Computed values

* 4H-carborundum, silicon self-interstitial, 4H, charge state -1, S = 1/2, approximately C1 symmetry: DD-PBE0 on HSE06 geometries (remark: this charge is never the stable one) N↑ − N↓ summed over all C atoms 0.34 electrons, N↑ − N↓ summed over all Si atoms 0.66 electrons